Calculated properties

We ran PBE+D3(BJ) on InBi (P4/nmm) (-1.2% uniaxial strain along [001]) and found that its average electron speed at the Fermi level is 6.554 10⁵ m/s, its strain energy Es is 0.573 meV/atom and its σ (uniaxial, tension positive) is -0.353 GPa. When half-Heusler ErNiSb (-1.5% biaxial strain in the (001) plane) is calculated with DFT (PBEsol), the average electron speed at the Fermi level is 0.931 10⁵ m/s, the maximum spin magnetic moment on a single atom is 2.636 Bohr magnetons, the strain energy Es is 6.158 meV/atom and the mean in-plane normal stress in the tension-positive convention is -3.345 GPa. When hexagonal close-packed Zn is calculated with DFT-LDA, the average electron speed at the Fermi level is 14.88 10⁵ m/s. When CoSe (P6₃/mmc) (+0.5% uniaxial strain along [0001]) is calculated with PBE+rVV10L (remark: doubtful), the average electron speed at the Fermi level is 3.164 10⁵ m/s. When FeCl₂ (Fm3̄m) is calculated with LDA (VWN) (remark: not the ground state), the average electron speed at the Fermi level is 0.511 10⁵ m/s, the spin polarization near the Fermi level is -100 % and the maximum spin magnetic moment on a single atom is 3.489 Bohr magnetons. In experiments on FeCl2 (R-3m), the ordered moment is 4.2 μB (for Fe, 4.2 K). We ran DFT (r2SCAN) on AuCu3-type ScIn₃ (Pm3̄m) (remark: doubtful) and found that its average electron speed at the Fermi level is 6.153 10⁵ m/s. When HoB₂ (P6/mmm) is calculated with DFT (r2SCAN), the average electron speed at the Fermi level is 5.693 10⁵ m/s and the maximum spin magnetic moment on a single atom is 3.902 Bohr magnetons. When CoZnO₂ (P3m1) (-0.75% biaxial strain in the (0001) plane) is calculated with DFT (PBE) (remark: not the ground state), the average electron speed at the Fermi level is 0.961 10⁵ m/s, the maximum spin magnetic moment on a single atom is 2.379 Bohr magnetons, the strain energy Es is 1.171 meV/atom and the mean in-plane normal stress in the tension-positive convention is -1.463 GPa. We ran DFT (PBE) on AgInOTe (P3m1) (on the lattice of AgInOSe) (remark: doubtful) and found that its average electron speed at the Fermi level is 4.698 10⁵ m/s. When Pd₃Sn (P6̄m2) (+2.4% biaxial strain in the (0001) plane, other dimensions held) is calculated with DFT (PBE), the average electron speed at the Fermi level is 3.306 10⁵ m/s, the strain energy Es is 11.86 meV/atom and the mean in-plane normal stress in the tension-positive convention is 4.164 GPa. We ran PW91 on ZnCu₂ (I4/mmm) (remark: doubtful) and found that its average electron speed at the Fermi level is 11.75 10⁵ m/s. We ran PBEsol+SOC on hcp Au (P6₃/mmc) and found that its average electron speed at the Fermi level is 11.20 10⁵ m/s. When NbBiCl (R3m) is calculated with PBE+D3(BJ), the average electron speed at the Fermi level is 4.651 10⁵ m/s. When NiAl2 (P-3m1) (-1.6% uniaxial strain along [0001]) is calculated with DFT (r2SCAN) (remark: doubtful), the average electron speed at the Fermi level is 6.221 10⁵ m/s. We ran DFT-LDA on 4H-Ag (P63/mmc) (remark: doubtful) and found that its average electron speed at the Fermi level is 13.53 10⁵ m/s. We ran optB88-vdW on AuGaSe2 (P3m1) (remark: doubtful) and found that its average electron speed at the Fermi level is 3.003 10⁵ m/s.